Task: estimate the r2SCAN+U result for magnesium zinc cobalt oxide (Mg$_{14}$ZnCoO$_{16}$) (P4/mmm).
Answer: nearest neighbours (Mg–O) 2.08 Å, nearest neighbours (Co–O) 2.11 Å and nearest neighbours (Zn–O) 2.11 Å

Task: estimate the r2SCAN meta-GGA result for Cu3Ti2Nb2O12 (C2/m).
Answer: formation energy -2.33 eV per atom

Q: What does r2SCAN meta-GGA give for Zn$_4$P$_6$ON$_{12}$ (I$\bar{4}$3m)?
A: The shear modulus is 91.2 GPa, the Young's modulus is 232 GPa, the Poisson ratio is 0.27, the density is 4.06 g/cm³, the hydrostatic bulk modulus is 169 GPa and the universal anisotropy index is 0.21.

Q: What does r2SCAN shifted to the HSE06 gap give for Li$_4$P$_2$O$_8$·4H$_2$O (P2$_1$/c)?
A: The onset of direct absorption at 1 per μm is 6.82 eV, the calculated onset above band gap is 0.49 eV, the onset of direct absorption at 10 per μm is 7.43 eV, the direct absorption at 589 nm is 0.00 per μm and the efficiency of an ideal solar cell 0.5 μm thick by direct absorption is 0.0 %.

Task: estimate the r2SCAN+U result for indium uranium tin bromide (In$_2$USnBr$_8$) (P$\bar{1}$).
Answer: hole mass (at 13° from b) 1.4 m_e, hole mass (at 23° from a) 2.7 m_e and hole mass (at 17° from [10−1]) 4.0 m_e

Q: What does r2SCAN meta-GGA give for cesium potassium rhodium fluoride (Cs$_2$KRhF$_6$) (Fm$\bar{3}$m)?
A: The electron effective mass is 3.70 electron masses.

Q: What does r2SCAN meta-GGA give for Pd$_3$Au$_2$Zn$_4$ intermetallic (C2/m)?
A: The elastic constant (C46) is -11.0 GPa.

Task: estimate the r2SCAN meta-GGA result for lanthanum rhodium silicide (La$_2$Rh$_2$Si) (C2/c).
Answer: volume 21.5 Å³ per atom

Task: estimate the r2SCAN+rVV10 result for NbNi$_2$Te$_2$Se (P2$_1$/m).
Answer: electrons per atom (filled shells, Te 5p) 4.2, band centre from the Fermi level (filled shells, Te 5p) -3.39 eV, electrons per atom (filled shells, Se 4p) 4.4 and band centre from the Fermi level (filled shells, Se 4p) -3.98 eV

Q: What does r2SCAN+rVV10 give for alpha-HfNBr?
A: The elastic constant (C11) is 183 GPa, the elastic constant (C12) is 53.9 GPa, the elastic constant (C13) is 12.5 GPa, the elastic constant (C22) is 178 GPa, the elastic constant (C23) is 15.0 GPa and the elastic constant (C33) is 32.0 GPa.

Q: What does r2SCAN meta-GGA give for scandium selenide (Sc$_3$Se) (Pnma)?
A: The states at the Fermi level is 0.27 per eV per atom.

Q: What does r2SCAN meta-GGA give for Na3EuTi2Nb2O12 (P1)?
A: The effective density of valence states at 300 K is 4.7e+20 per cm³, the distance to the next valence band of its spin is 0.01 eV and the distance to the valence top of the other spin is 0.16 eV.

Q: What does r2SCAN+rVV10 shifted to the HSE06 gap give for Tc$_2$O$_5$F$_4$ (P2$_1$/c)?
A: The refractive index at 589 nm (along b) is 1.92, the refractive index at 589 nm (at 5° from a) is 2.09 and the refractive index at 589 nm (nearly perpendicular to the ab plane) is 2.22.

Q: What does r2SCAN meta-GGA give for Li$_2$CdPb intermetallic (Fm$\bar{3}$m)?
A: The absorption of a small sphere in water (400 to 700 nm) is 9.1 μm²/μm³ and the absorption of a small sphere in water (700 to 1350 nm) is 4.2 μm²/μm³.

Q: What does r2SCAN+rVV10 give for C$_6$H$_8$N$_3$O$_9$PPb (P$\bar{1}$)?
A: The calculated band gap is 3.66 eV.

Task: estimate the r2SCAN+rVV10 result for Rb3Na3CdBr8 (R-3m).
Answer: mean Bader charge (Rb) 0.83 e, mean Bader charge (Na) 0.88 e, mean Bader charge (Cd) 1.09 e and mean Bader charge (Br) -0.78 e